Computed values

bare Cu(111) vs. a-Al2O3 (7.2 OH/nm²), initial uptake of HfCl4 after the inhibitor acetic acid (100 Pa; a full layer wherever it stays), precursor at 10 Pa
functional: transition-state theory on r2SCAN+rVV10 (no better than guessing on published processes)
remark: this method missed its lab check on sticking probabilities; first steps on ideal surfaces, not a film's selectivity; one patch of a glass that a learned potential made; the slab has a lower form; this approach missed its lab check on selectivity; uptake on Al2O3 is rough; uptake on Cu(111) is rough
log10(R_Cu(111)/R_Al2O3) for uptake at 150 °C: 0.0